Calculated properties

Task: estimate the r2SCAN+SOC result for TiAg3Zn12 (P4/mmm).
Answer: mean density of states in a window of roughly ±0.4 eV centred on E$_F$ 0.288 states/eV per atom

Task: estimate the PBEsol result for a neutral Al vacancy (13-fold site) in Co3CuAl4 (P4/mmm) (32-atom cell).
Answer: mean density of states in a window of roughly ±0.4 eV centred on E$_F$ 0.442 states/eV per atom

Task: estimate the vdW-DF2 result for V2CrMn (P4/mmm).
Answer: mean density of states in a window of roughly ±0.4 eV centred on E$_F$ 0.658 states/eV per atom

Task: estimate the MACE-MPA-0+D3(BJ) (machine-learned potential) result for orthorhombic Ba$_2$Bi$_3$LiO$_{12}$Sr$_2$ (Fmmm, #69).
Answer: highest Γ-point phonon frequency of the simulation cell 706.5 cm^-1

Task: estimate the HSE06 result for monoclinic Ca$_5$O$_6$V (C2/m, #12) (remark: not the ground state).
Answer: theoretical widest band gap in the vicinity of the Fermi level 2.767 eV, theoretical energy separation between the highest filled and lowest empty states 2.767 eV and largest on-site spin moment 2.465 μ_B

Task: estimate the PBEsol result for the point defect V$_\text{Te}^{0}$ (site 5 of 6) in rhombohedral SeTe$_6$Zn$_7$ (R3m, #160) (42-atom supercell, elemental reference states).
Answer: formation energy E$_f$ 3.2 eV

Q: What does LDA give for the point defect V$_\text{Sb}^{0}$ in monoclinic Bi$_3$SbY$_4$ (P2/c, #13) (supercell of 32 atoms) (remark: doubtful: the average over energy may be far from the value at the Fermi level itself, and can even change the other way)?
A: The mean density of states in a window of roughly ±0.4 eV centred on E$_F$ is 0.273 states/eV per atom.

Task: estimate the PBEsol result for the (110) surface of cubic AsBa$_2$ (Fm$\bar{3}$m, #225) (13.6 Å slab).
Answer: mean density of states in a window of roughly ±0.2 eV centred on E$_F$ 0.858 states/eV per atom

Q: What does MACE-MPA-0 (machine-learned potential) give for tetragonal BiPd$_4$Pt$_4$ (I4/mmm, #139)?
A: The E$_{form}$ is -0.1 eV per atom.

Q: What does HSE06 give for the point defect V$_\text{Ga}^{0}$ in orthorhombic Ga$_2$SbZr$_5$ (Fmmm, #69) (supercell of 32 atoms)?
A: The mean density of states in a window of roughly ±0.4 eV centred on E$_F$ is 0.807 states/eV per atom.

Task: estimate the PBEsol result for the point defect V$_\text{Mo}^{0}$ in orthorhombic MoNbSi (Pnma, #62) (supercell of 24 atoms).
Answer: mean density of states in a window of roughly ±0.4 eV centred on E$_F$ 0.580 states/eV per atom

Q: What does MS1 give for the point defect Pt$_\text{Y}^{0}$ in trigonal Mg$_3$Pd$_2$PtY$_3$ (P31m, #157) (supercell of 54 atoms)?
A: The mean density of states in a window of roughly ±0.4 eV centred on E$_F$ is 0.641 states/eV per atom.

Task: estimate the r²SCAN result for a neutral H vacancy in KH (Fm-3m) (32-atom cell).
Answer: total spin moment m$_s$ of the cell 1 μ_B and largest on-site spin moment 0.014 μ_B

Task: estimate the PBEsol result for the point defect Pb$_\text{V}$ in L12 Pd$_3$V (12.5% Pb doping) (remark: not the ground state).
Answer: mean density of states in a window of roughly ±0.4 eV centred on E$_F$ 0.938 states/eV per atom, electron spin polarization in an energy window around E$_F$ 66.41 %, total spin moment m$_s$ of the cell 7.968 μ_B and largest on-site spin moment 1.515 μ_B

Task: estimate the r2SCAN+D3(BJ) result for a nanosheet of monoclinic HfSe$_4$V (P2$_1$/m, #11) (1-layer slab).
Answer: vacuum work function 5.8 eV

Q: What does HSE06 give for the (010) surface of orthorhombic ZnSiO$_3$ (zinc metasilicate) (Pnc2, #30) (10.8 Å slab)?
A: The average nearest-neighbor distance ⟨d$_{NN}$⟩ is 1.753 Å, the height difference between the highest and lowest nuclei in the film is 10.60 Å and the closest atom–atom distance is 1.597 Å.